First-principles data

Formula  Space group  System  Theory  Remark  Result
AuAg8 (1 0 0) surface  I4/mmm  4.3 Å thick layer  DFT-HSE06  doubtful  vacuum work function 4.1 eV
ZnGaAlSe3Te  P1  Sb substituting for Te, 1 in 5  DFT (LDA)  doubtful: it includes the strain energy of another functional's geometry  substitution energy E_sub 1.5 eV
Co6BSn2  Fm-3m  (111) surface, 4.3 Å film  DFT-r2SCAN  -  vacuum work function 4.5 eV
SrNiSi3 (1 0 0) surface  I4mm  12.4 Å thick layer  MACE-MPA-0 (machine-learned potential)  -  surface energy per unit area 0.9 J/m²
SrNiF4  -  slab model of the (010) surface, ≈7-Å-thick layer with the outermost F substituted by H, indices in the ordered crystal's lattice basis  HSE12s  -  VBM depth below vacuum 6.9 eV
NiAuIn2  P-3m1  (11-20) surface, 6.2 Å film  PET-OMat-S (machine-learned potential)  -  surface energy per unit area 0.7 J/m²
Ti3WMo2B4  Amm2  neutral molybdenum on the titanium site (10-fold site), simulation box of 30 atoms  r2SCAN+SOC  -  density of states N(E) averaged over approximately EF ± 0.4 eV 0.304 states/eV per atom
CoNi5Ge2  Pbam  substitutional zinc on the germanium site, substitution level 1/8  DFT-r2SCAN  doubtful  largest atomic spin magnetic moment 1.340 μB
SnSi4C2Ge3 (1 0 0) surface  Imm2  3.5 Å thick layer  PET-MAD-S 1.6 (machine-learned potential)  -  surface energy per unit area 0.9 J/m²
ordered Sb2S0.5Te2.5  -  2D slab  DFT-PBEsol  -  electron affinity (EA) 4.3 eV
Cu2HgSnS4  I-42m  Si substituting for S, 6.25% Si  DFT-r2SCAN  doubtful: the k-mesh, or the interpolation on it, may be too coarse  mean distance between the dopant and its 4 nearest neighbours 2.411 Å
CsBiSTe  R3m  (11-20) surface, 10.9 Å film  r2SCAN+D4  -  surface energy per unit area 0.3 J/m²